added chlorine atom in amorphous Ta75Si25, in one cell, at the most stable site, with nearby atoms Ta 2.41, Ta 2.42, Ta 2.45, Ta 2.54, Ta 2.57, Si 2.74, Si 2.75 Å away, without zero-point energy | r²SCAN (remark: not checked against measurements; a most stable site has a host atom moved to another place, and a lower one may have been missed; a learned potential made the glass) | E_sol (most stable site, per atom, vs. Cl2 gas) 0.60 eV
added hydrogen atom in amorphous W4N, most favorable site in a single supercell, 1.89, 1.90 and 1.94 Å from nearby W atoms, zero-point energy not included | r²SCAN (remark: not checked against measurements; a learned potential made the glass) | E_sol (most stable site, per atom, vs. H2 gas) -0.16 eV
added boron atom in amorphous Ti60Ni40, not ZPE-corrected, mean across cells | PBEsol on rescaled r²SCAN geometries (remark: not checked against measurements; a site's energy may be too low, if the glass itself settled; a most stable site has a host atom moved to another place, and a lower one may have been missed; a learned potential made the glass) | lowest-energy-site solution energy per atom vs. α-rhombohedral B -1.43 eV
added fluorine atom in amorphous Mo2C, one simulated sample, most stable site, local environment of Mo at 2.12, 2.13, 2.17 and 2.30 Å, neglecting zero-point motion | PBEsol on rescaled r²SCAN geometries (remark: not checked against measurements; a site's energy may be too low, if the glass itself settled; a most stable site has a host atom moved to another place, and a lower one may have been missed; a learned potential made the glass) | E_sol (most stable site, per atom, vs. F2 gas) -1.25 eV
added helium atom in amorphous Ti35Si22N43, in one cell, at the most stable site, with nearby atoms N 2.62, N 2.73, Si 2.91, Ti 3.01, Ti 3.07, Ti 3.52, Ti 3.65 Å away, without zero-point energy | PBEsol on rescaled r²SCAN geometries (remark: not checked against measurements; a lowest site has an imaginary mode, so a lower one may exist; a learned potential made the glass) | minimum solution energy per He atom, referenced to gaseous He 0.16 eV
added nitrogen atom in amorphous W36Si14N50, in one cell, at the most stable site, with nearby atoms Si 1.77, W 2.09, W 2.29, W 2.32 Å away, without zero-point energy | r²SCAN (remark: not checked against measurements; a learned potential made the glass) | E_sol (most stable site, per atom, vs. N2 gas) -1.98 eV
an extra F atom in amorphous Ru72B28, in one cell, at the most stable site, with nearby atoms Ru 2.16, Ru 2.23, Ru 2.31, Ru 2.37, Ru 2.58 Å away, without zero-point energy | PBEsol on rescaled r²SCAN geometries (remark: not checked against measurements; a most stable site has a host atom moved to another place, and a lower one may have been missed; a learned potential made the glass) | E_sol (most stable site, per atom, vs. F2 gas) 0.08 eV